Q: What does DFT-HSE06 give for AuNb3 (110) [P4/mmm] (9.5 Å thick)?
A: The work function is 4.34 eV.

Q: What does DFT (LDA) give for the (10-11) surface of AlB2 [P6/mmm] (18.3 Å film)?
A: The work function is 4.56 eV.

Q: What does BEEF-vdW give for Pd4RuTi3 (110) [P4/mmm] (9.0 Å thick)?
A: The work function is 4.60 eV.

Task: estimate the r²SCAN+D3(BJ) result for a sheet of HfSe8TaTi2 [Cm] (2 monolayers).
Answer: work function 5.20 eV

Q: What does DFT-HSE06 give for CuSn4Ti (101) [P4/mcc] (4.2 Å thick)?
A: The work function is 4.13 eV.

Task: estimate the HISS result for Pt3Te8 (0001) [R-3] (10.8 Å thick).
Answer: work function 4.93 eV

Task: estimate the HISS result for the (110) surface of Ir2PdGa3 [P4/mmm] (6.2 Å film).
Answer: work function 4.90 eV

Q: What does HSEsol give for the (10-10) surface of PdNi2Au3Sn6 [P-3m1] (3.6 Å film) (remark: doubtful)?
A: The work function is 4.53 eV.

Task: estimate the N12 result for a (101) film of CaPt5Y4 (slab thickness ca. 10 Å, Miller indices {510} in the underlying cubic lattice, Au substitution at the outermost Pt positions).
Answer: work function 3.31 eV

Task: estimate the DFT-HSE06 result for AgAl (100) [P4/nmm] (5.7 Å thick).
Answer: work function 4.14 eV

Q: What does HSE12 give for Cu2Ti (10-10) [P6_3/mmc] (8.3 Å thick)?
A: The work function is 3.64 eV.

Q: What does DFT-r2SCAN give for In2LaPd4 (101) [I4/mmm] (8.7 Å thick)?
A: The work function is 4.40 eV.